Simulation summary

BLYP gives the (001) surface of TiPd4 (I4/m) (7.7 Å film) a vacuum work function of 4.5 eV.
GGA-PBEsol predicts that the FeCd4OSe4(100) surface (I-4) (film 4.5 angstroms in thickness) has a vacuum work function of 5.2 eV.
GGA-PBEsol predicts that the AlTi2HfN(110) surface (Cmcm) (film 8.9 angstroms in thickness) has a vacuum work function of 3.5 eV.
GGA-PBEsol gives the Zn2AuTi(110) surface (F-43m) (film 11.0 angstroms in thickness) a vacuum work function of 4.6 eV.
r²SCAN gives the Y2SiS(101) surface (I41/amd) (film 10.1 angstroms in thickness) a vacuum work function of 4.1 eV.
r2SCAN+D3(BJ) predicts that a freestanding sheet of ZrTe2 (P63mc) (1L) has a vacuum work function of 4.9 eV.
r2SCAN+D3(BJ)-ATM predicts that the SnZnCa(110) surface (F-43m) (film 9.3 angstroms in thickness) has a vacuum work function of 3.6 eV.
HSE06 predicts that the GaMn2W(110) surface (P4/mmm) (film 6.3 angstroms in thickness) (remark: doubtful) has a vacuum work function of 4.7 eV.
LDA predicts that the (100) surface of Ta2Pt (I4/mcm) (12.7 Å film) has a vacuum work function of 3.8 eV.
GGA-PBEsol gives a film, in (010) orientation, of In2Sc3Se6 (around 12 Å in thickness, indices relative to the ordered structure's axes, outermost In exchanged for Bi) a vacuum work function of 4.2 eV.
HSE06 predicts that the MnSc2Mg(110) surface (P4/mmm) (film 4.5 angstroms in thickness) (remark: doubtful) has a vacuum work function of 3.4 eV.
r2SCAN+rVV10 predicts that the Zn2La3(101) surface (I4/mmm) (film 11.0 angstroms in thickness) has a vacuum work function of 3.3 eV.
vdW-DF-C09 predicts that the GaInAg2Sr(010) surface (Imm2) (film 6.7 angstroms in thickness) has a vacuum work function of 3.5 eV.
HSE06 predicts that the Sn2Hf6Ge(10-10) surface (P-62m) (film 13.1 angstroms in thickness) has a vacuum work function of 4.0 eV.
GGA-PBEsol predicts that a film, in (110) orientation, of InZnY2 (around 8 angstroms thick, outermost indium swapped out for gallium) has a vacuum work function of 3.6 eV.
r²SCAN gives the NbCaB4(11-20) surface (P6/mmm) (film 7.7 angstroms in thickness) a vacuum work function of 3.5 eV.
v2-sregTM gives the hexagonal ZrO(10-10) surface (film 16.7 angstroms in thickness) a vacuum work function of 3.7 eV.
HSE06 predicts that a film, in (10-10) orientation, of InPdTi (around 8 angstroms thick, outermost indium swapped out for gallium) has a vacuum work function of 4.8 eV.
HSE06 predicts that the PbPd2Ce2(100) surface (P4/mbm) (film 3.9 angstroms in thickness) has a vacuum work function of 3.3 eV.
HISS+SOC predicts that the (100) surface of MgAuZn2 (I4/mmm) (10.1 Å film) (remark: doubtful) has a vacuum work function of 4.2 eV.
HSE06 predicts that the (111) surface of Mg6Ga2N (Fm-3m) (14.9 Å film) has a vacuum work function of 3.9 eV.
GGA-PBEsol gives the Ag6Au2Mn(001) surface (C2/m) (film 6.0 angstroms in thickness) a vacuum work function of 4.6 eV.
r2SCAN+D3(BJ)-ATM gives the TiZr2Mg2(110) surface (I4/mmm) (film 8.5 angstroms in thickness) a vacuum work function of 3.6 eV.
LDA predicts that a freestanding sheet of W2NbS5Te (Cm) (1L) (remark: doubtful) has a vacuum work function of 5.5 eV.